{"formula": "GeSiCSn", "sg": "R3m", "xc": "LDA", "volume per atom [Å^3/atom]": 17}
{"formula": "Y3Sc4AlN8", "sg": "Pmmm", "xc": "PET-OMat-S (machine-learned potential)", "volume per atom [Å^3/atom]": 12}
{"formula": "MoSi4C5", "sg": "P3m1", "xc": "GFN1-xTB (tight binding)", "volume per atom [Å^3/atom]": 12}
{"formula": "Ni2Al5", "sg": "I4/mmm", "case": "-1.2% uniaxial strain along [110]", "xc": "LDA", "volume per atom [Å^3/atom]": 13}
{"formula": "Pb2HfTiO6", "sg": "I4mm", "xc": "r²SCAN", "volume per atom [Å^3/atom]": 13}
{"formula": "ZrSnTe", "sg": "P4/nmm", "xc": "PET-OMat-S (machine-learned potential)", "volume per atom [Å^3/atom]": 25}
{"formula": "Ag2CuSn", "sg": "P21/m", "xc": "GGA-PBEsol", "volume per atom [Å^3/atom]": 17}
{"formula": "Hf2PtNiSi2", "sg": "P21/m", "xc": "SevenNet-l3i5 (machine-learned potential)", "volume per atom [Å^3/atom]": 15}